{"formula": "MgZrN2", "sg": "R-3m", "case": "biaxially strained by +2% in the (0001) plane, cell otherwise fixed", "xc": "GW (G0W0@r2SCAN)", "calculated smallest direct gap [eV]": 3.028}
{"formula": "HgB2C8N8", "sg": "P-3m1", "case": "+3% biaxial strain in the (0001) plane", "xc": "PBEsol+D3", "calculated smallest direct gap [eV]": 4.697}
{"formula": "YAlO3 (yttrium orthoaluminate)", "sg": "Imma", "case": "-3% uniaxial strain parallel to [100]", "xc": "r2SCAN", "calculated smallest direct gap [eV]": 4.960}
{"formula": "ordered RbCaAs0.5Sb0.5", "sg": "P4mm", "xc": "HSE06", "calculated smallest direct gap [eV]": 2.066}
{"formula": "Cd2YPO6", "sg": "R-3", "xc": "QSGW", "calculated smallest direct gap [eV]": 4.579}
{"formula": "ordered Mg0.75Zn0.25O", "sg": "Pmm2", "xc": "LDA", "calculated smallest direct gap [eV]": 2.882}
{"formula": "CaV2O6 (calcium metavanadate)", "sg": "C2/m", "xc": "PBEsol", "calculated smallest direct gap [eV]": 2.873}
{"formula": "ordered Mg0.2Zn0.8Se0.4Te0.6", "sg": "I-4m2", "case": "-1.2% uniaxial strain parallel to [001]", "xc": "LDA", "calculated smallest direct gap [eV]": 0.989}
{"formula": "Lu2BiPO6", "sg": "R3m", "xc": "HSE06", "calculated smallest direct gap [eV]": 4.150}
{"formula": "W2SO5", "sg": "P4mm", "case": "+1% biaxial strain in the (110) plane", "xc": "HSE06", "calculated smallest direct gap [eV]": 1.839, "E_strained − E_unstrained [meV/atom]": 2.073, "mean in-plane stress (negative in compression) [GPa]": 1.699}
{"formula": "SrSnBr6", "sg": "Fm-3m", "xc": "DD-RSH-CAM", "calculated smallest direct gap [eV]": 3.651}
{"formula": "SrPbZnO2ICl", "sg": "Cm", "xc": "mBJ", "calculated smallest direct gap [eV]": 4.224}